Ca₄N₂HI [No. 166] by PBEsol (remark: without LO-TO splitting) → highest phonon wavenumber at q = 0 (without LO–TO splitting) 775 1/cm
D022 hafnium trialuminide [No. 139] by PET-OMat-S (machine-learned potential) → average volume per atom 17.3 Å³/atom
SrIrZn₂ [No. 160] by HSE12s → electronic density of states near the Fermi level (within about 0.2 eV) 0.351 states/eV per atom, mean magnitude of the group velocity on the Fermi surface 5.341 10⁵ m/s, Hill shear modulus 23.49 GPa, Hill-averaged Young's modulus 62.70 GPa, second-order elastic constant C11 135.2 GPa, second-order elastic constant C12 77.42 GPa
CsLaTe₂ [No. 194] by r2SCAN → a 4.762 Å, lattice parameter c 17.86 Å, density 4.992 g/cm^3, mean NN distance 3.411 Å